{"formula": "Hf4NiCu", "sg": "P4/mmm", "xc": "HSE06", "remark": "without LO-TO splitting", "highest phonon wavenumber at q = 0 (without LO–TO splitting) [1/cm]": 171}